When B for Ge in plane 1 (site 3, with 4 Ti, 2 Ge and 1 Si as neighbours) at a contact of amorphous Ti0.50(Si,Ge)0.50 on Si0.5Ge0.5, sample 4 is calculated with a tunnelling model on HSE06 + SOC, the log10 of the contact resistivity in Ω cm² is -8.88.